Simulation summary

Crystal & Space group & Case & Method & Remark & Result \\
\hline
Ag2InBi3 & Amm2 & - & PET-OMat-S (machine-learned potential) & doubtful: it relaxed to a cell whose proportions differ from the given one's by over 8% & lowest Γ-point phonon frequency excluding acoustic modes (imaginary reported as negative) -37.63 cm-1 \\
Sn$_2$In$_6$Ba & P4/mmm, #123 & - & HSE & - & C$_{11}$ 32.07 GPa; C$_{12}$ 39.85 GPa; C$_{13}$ 33.23 GPa; C$_{33}$ 49.77 GPa; C$_{44}$ 10.58 GPa \\
Cu$_4$CoNb & F-43m, #216 & -1.5% biaxial strain in the (001) plane & r2SCAN+rVV10 & doubtful: the average over energy may be far from the value at the Fermi level itself, and can even change the other way & density of states within about 0.2 eV of the Fermi energy 0.370 states/eV per atom \\
SnAsSe & Pnna, #52 & - & DFT-LDA & - & calculated band-gap energy 1.04 eV \\
Al$_2$ScLaO$_6$ & P4/mmm, #123 & - & r2SCAN+rVV10 & - & volume 10.1 Å³ per atom \\
WNb$_2$O$_8$ & Cm, #8 & - & WC & - & density of states within about 0.4 eV of the Fermi energy 0.055 states/eV per atom \\
Ag$_4$LaBa$_3$ & P4/mmm, #123 & - & HSE & - & calculated band-gap energy 0.00 eV \\
CrTiWC$_3$ & P-6m2, #187 & P-6m2 order with 14% unlike pairs & optB86b-vdW & doubtful: it includes the strain energy of another functional's geometry & configurational energy (P3m1 ordering taken as zero) -0.114 meV per atom \\
SnZnO$_3$ & R32, #155 & - & DFT-LDA & doubtful: it includes the strain energy of another functional's geometry & formation energy from the elements -1.84 eV/atom \\
Ru2RhNiAl4 & P4mm & - & GGA-PBEsol & - & volume 12.8 Å³ per atom \\
Al$_6$Ni$_5$ & Immm, #71 & +2% biaxial strain in the (001) plane & MVS & - & density of states within about 0.4 eV of the Fermi energy 0.395 states/eV per atom \\
Pb$_3$PdSr & I4mm, #107 & on the lattice of SrPdSn3 & r²SCAN & - & bulk modulus B 85 GPa \\
Mo$_3$TaSe$_6$Te$_2$ & Cm, #8 & +1% uniaxial strain along [100] & rev-vdW-DF2 & - & calculated band-gap energy 0.00 eV \\
Pt$_4$MgCa$_2$Ge$_3$ & P-4m2, #115 & - & TM & - & density of states within about 0.2 eV of the Fermi energy 0.576 states/eV per atom \\
NiCoGe$_2$Si$_2$ & R3m, #160 & +1% biaxial strain in the (0001) plane & vdW-DF2 & - & density of states within about 0.2 eV of the Fermi energy 0.265 states/eV per atom \\
Co$_3$NbSi$_2$ & P4/mmm, #123 & - & WC & - & magnetization M 0.13 μ_B/atom \\